Computed values

Task: estimate the r2SCAN result for BaPdO2 (space group Cmcm).
Answer: electron density of states mass 5.2 m_e, effective density of conduction states at 300 K 3e+20 per cm³, distance to the next conduction band 0.00 eV, hole mass 2.9 m_e, hole density of states mass 6.2 m_e and effective density of valence states at 300 K 3.8e+20 per cm³

Task: estimate the r2SCAN+rVV10 result for C8H19NO8 (space group P-1).
Answer: electron density of states mass 8.6 m_e, effective density of conduction states at 300 K 6.4e+20 per cm³, distance to the next conduction band 0.03 eV, hole density of states mass 20 m_e, effective density of valence states at 300 K 2.3e+21 per cm³ and distance to the next valence band 0.00 eV

Q: What does r2SCAN+rVV10 give for Cs3K2AgBi2 (space group R-3m)?
A: The electron density of states mass is 0.17 m_e, the effective density of conduction states at 300 K is 1.8e+18 per cm³, the distance to the next conduction band is 1.00 eV, the hole mass is 1.5 m_e, the hole density of states mass is 4.3 m_e and the effective density of valence states at 300 K is 2.3e+20 per cm³.

Task: estimate the r2SCAN+rVV10 result for C32H20Cu2Mo4N4O17 (space group P-1).
Answer: electron density of states mass 8.9 m_e, effective density of conduction states at 300 K 6.6e+20 per cm³, distance to the next conduction band of its spin 0.06 eV, distance to the conduction bottom of the other spin 0.55 eV, hole density of states mass 11 m_e and effective density of valence states at 300 K 8.8e+20 per cm³